{"compound": "CdZn3W4O16", "space_group": "P2", "method": "DFT-PBEsol", "remark": "doubtful: two programs disagree under PBEsol", "electron band mass [m_e]": 1.51}
{"compound": "Rb4I3BrF4", "space_group": "Amm2", "method": "AM05", "reciprocal of the direction-averaged inverse hole effective mass [m_e]": 1.397}
{"compound": "ScAgSeTe", "space_group": "R-3m", "method": "PET-OMat-S (machine-learned potential)", "stiffness matrix element C44 [GPa]": 26.80, "Poisson's ratio ν_H in the Hill approximation": 0.383, "longitudinal wave speed c_L in a polycrystal [km s⁻¹]": 3.528, "S-wave velocity of the polycrystalline material [km s⁻¹]": 1.538, "θ_D^el [K]": 176.6}
{"compound": "CdHg2Zn2Te5", "space_group": "Imm2", "method": "DFT-PBEsol", "remark": "without LO-TO splitting", "highest-frequency Γ mode without LO–TO splitting [1/cm]": 178}
{"compound": "Pd2AuIn", "space_group": "P4/mmm", "method": "DFT-HSE06", "calculated E_g [eV]": 0.00}
{"compound": "RbNbCl6", "space_group": "R-3", "system": "at 8 GPa", "method": "M06-2X", "calculated minimum direct band gap [eV]": 6.015}
{"compound": "HfPdGa2", "space_group": "P4/mmm", "method": "SevenNet-0 (machine-learned potential)", "G_H [GPa]": 33.98, "Young's modulus (Voigt–Reuss–Hill average) [GPa]": 93.41, "stiffness matrix element C11 [GPa]": 146.8, "stiffness matrix element C12 [GPa]": 106.0, "stiffness matrix element C13 [GPa]": 111.0, "stiffness matrix element C33 [GPa]": 170.8}
{"compound": "YPb2", "space_group": "Cmcm", "system": "biaxial ε_∥ = -1.5%, (100) plane", "method": "DFT-HSE06", "calculated E_g [eV]": 0.00}